Simulation summary

hexagonal La4MnSi3O13 (P63) was studied in r2SCAN+U, where its rms displacement at 298 K (O, c) equals 0.092 Å and its rms displacement at 298 K (O, perpendicular to c) equals 0.092 Å.
Within r2SCAN, orthorhombic NaCdAlF6 (Pnma) is found to have a rms displacement along one axis at 0 K (Na) of 0.069 Å, a rms displacement along one axis at 0 K (Cd) of 0.039 Å, a rms displacement along one axis at 0 K (Al) of 0.045 Å and a rms displacement along one axis at 0 K (F) of 0.064 Å.
Within r2SCAN+rVV10, PdTe2O5 (C2/c) (at 300 K) is found to have a lattice thermal conductivity of 2.7 W/(m K), an isotopically pure lattice thermal conductivity of 2.7 W/(m K), a lattice thermal conductivity in 100 nm grains of 2.2 W/(m K), a lattice thermal diffusivity of 1.2 mm²/s, an isochoric heat capacity of 2.25 MJ/(m³ K) and a heat capacity weighted anharmonic linewidth percent of frequency of 2.5.
rhombohedral K2Sn(OH)6 (R-3) was studied in r2SCAN, where its strongest infrared line equals 3475 cm-1, its strongest infrared line's intensity equals 3755 km/mol, its total infrared intensity equals 9885 km/mol and its highest polar longitudinal frequency equals 3566 cm-1.
cubic Ba2CrSbO6 (Fm-3m) (at 600 K) was studied in r2SCAN+U, where its lattice thermal conductivity equals 4.6 W/(m K), its isotopically pure lattice thermal conductivity equals 4.6 W/(m K), its lattice thermal conductivity in 100 nm grains equals 3.4 W/(m K), its lattice thermal diffusivity equals 1.5 mm²/s, its isochoric heat capacity equals 2.98 MJ/(m³ K) and its heat capacity weighted anharmonic linewidth percent of frequency equals 3.7.
CdI2-type HfTe2 (at 300 K) was studied in r2SCAN+rVV10, where its lattice thermal conductivity equals 5.5 W/(m K), its isotopically pure lattice thermal conductivity equals 5.5 W/(m K), its lattice thermal conductivity in 100 nm grains equals 3.4 W/(m K), its lattice thermal diffusivity equals 4.2 mm²/s, its isochoric heat capacity equals 1.31 MJ/(m³ K) and its heat capacity weighted anharmonic linewidth percent of frequency equals 1.7.
orthorhombic Y2Ir2Cu (Immm) was studied in PBEsol + spin-orbit coupling, where its resistivity rise at 300 K equals 0.35 % per K, its resistivity at 77 K equals 9.0 μΩ cm, its resistivity of 8nm wire along best of three axes at 300 K equals 60 μΩ cm, its current weighted mean free path at 300 K equals 3.9 nm, its Drude lifetime at 300 K equals 8.6 fs and its electronic thermal conductivity by Wiedemann Franz at 300 K equals 16 W/(m K).
trigonal InGeS3 (P-31m) was studied in r2SCAN, where its band edge's slope at 300 K (conduction edge at a fixed lattice) equals -0.28 meV/K, its band edge's zero point shift (conduction edge at a fixed lattice) equals -55 meV and its band edge's shift at 300 K (conduction edge at a fixed lattice) equals -111 meV.
Within r2SCAN, tetragonal Ba3BN3 (P4/mmm) is found to have a mean electronic permittivity of 5.66.
monoclinic LaP7 (P21/c) was studied in r2SCAN (remark: without LO-TO splitting), where its highest zone-center phonon equals 493 cm⁻¹.
zircon-type TmVO4 was studied in r2SCAN, where its vibrational free energy (50 K) equals 72 meV/atom, its vibrational free energy (100 K) equals 70 meV/atom, its vibrational free energy (200 K) equals 61 meV/atom, its vibrational free energy (298 K) equals 44 meV/atom, its vibrational free energy (600 K) equals -44 meV/atom and its vibrational free energy (1000 K) equals -213 meV/atom.
tetragonal BeCdGe2P4 (I-4) was studied in HSE06, where its electronic permittivity equals 9.62, its refractive index equals 3.10, its birefringence equals 0.051, its reflectance below the gap equals 0.262 and its electronic polarisability equals 28.2 Å³ per formula unit.
Within r2SCAN, Ca3Al2As4 (Pnnm) is found to have a rms displacement at 298 K (As, a) of 0.104 Å, a rms displacement at 298 K (As, b) of 0.084 Å and a rms displacement at 298 K (As, c) of 0.082 Å.
cubic Pt7Sb (Fm-3m) was studied in r2SCAN, where its superconducting temperature at other mu star (0.10) equals 2.4 K and its superconducting temperature at other mu star (0.16) equals 1.2 K.
orthorhombic Mn3Sb2O4I4 (Cmce) was studied in r2SCAN+U+rVV10 and HSE06, where its static dielectric constant equals 11.9.
belovite-type NaSr3Gd(PO4)3F (at 600 K) was studied in r2SCAN, where its median free path (heat carriers) equals 6.1 nm, its median speed (heat carriers) equals 2.6 km/s and its median lifetime (heat carriers) equals 2.0 ps.